Within PBE0-D3(BJ)//ωB97X-D3(BJ), gas-phase negative ion formation via e⁻ + ScCl2(NCO) → ScCl(NCO) + Cl⁻ (remark: not checked against measurements) is found to have a thermochemical threshold E_th(0 K) of 1.70 eV.
An O atom (bonded to 1 Ga and 3 Zn; to 1 Ga and 2 Zn without the defect; 2.68 Å from the defect) at an O vacancy (charge +2; the missing O was bonded to 3 Ga; nearest metals Ga at 1.7 Å, Ga at 1.9 Å, Zn at 3.1 Å, Zn at 3.3 Å and Ga at 3.4 Å) in amorphous multicomponent oxide with In, Ga and Zn cations in a mole ratio of 1:3:2 was studied in HSE06 on r2SCAN geometries (remark: such values missed their lab check; a learned potential made the glass; includes a lasting rearrangement of the glass), where its ¹⁷O quadrupolar coupling constant C_Q equals 3.74 MHz.